Calculated properties

When a sheet of InSbS3 [C2/m] (2 layers) is calculated with HSE06+D3, the electron affinity is 4.38 eV.